* nitrided SiO2/Si(001), Si atom (bonded to 2 O at 1.62 to 1.64 Å and 2 Si at 2.33 Å; 0.7 Å into the Si from the interface) in a stack: HSE06 ΔSCF (remark: atoms' shifts narrowly missed their lab check; one small model of the interface; the frozen core made Si's shifts 12% too large in test molecules) Si 2p chemical shift from the average binding energy in the bulk-like region of the elemental Si 1.72 eV